Task: estimate the PBE result for W2Ta(10-10) surface (P-3m1) (11.8 Å film).
Answer: surface energy 3.37 J/m²

Task: estimate the PBE result for rhombohedral Bi(11-20) surface (13.7 Å film).
Answer: mean distance to the nearest neighbour 3.058 Å, distance between the film's outermost nuclei 11.29 Å and shortest distance between two atoms 3.053 Å